Calculated properties

According to r2SCAN+rVV10, PtFe4 (#87) (remark: doubtful: it includes the strain energy of another functional's geometry) has a formation energy of -0.17 eV per atom.
According to hybrid DFT (HSE06), a neutral Zn vacancy (site 4 of 4) in Zn4CdTe5 (#8) (30-atom simulation cell) (remark: doubtful) has a net spin moment of the cell of 0.000 μB.
At the PET-OMat-S (machine-learned potential) level, the neutral Au self-interstitial in BiAuSr2 (#123) (32-atom cell, chemical potentials of the pure elements) (remark: doubtful) shows a formation energy of -0.31 eV.
At the HLE16 level, vanadium on the Cd site in cadmium cyanamide (#166) (25% V-doped) shows a net spin moment of the cell of 3 μB and a largest spin moment on one atom of 2.900 μB.
According to hybrid DFT (HSE06), Ga3AlCo2Ir4Hf2Ti4 (#42) (remark: doubtful: it relaxed to a cell whose proportions differ from the given one's by over 8%) has a theoretical band gap of 0.00 eV.
At the hybrid DFT (HSE06) level, Ni5Al (Cmmm) shows a density of states within about 0.4 eV of the Fermi level of 0.279 states/eV per atom, a spin polarisation near the Fermi level of -18.52 % and a largest spin moment on one atom of 0.799 μB.
According to PBEsol+DMFT, langasite Ba3Fe3Si2TaO14 (remark: not the ground state) has a largest lasting moment of a d shell in the paramagnet of 4.688 μB and a largest instantaneous moment of a d shell of 4.716 μB.
At the hybrid DFT (HSE06) level, P on the Se site (site 2 of 3) in Sn4SrSe5 (#12) (1 out of 15) shows a theoretical gap between filled and empty levels of 0.000 eV.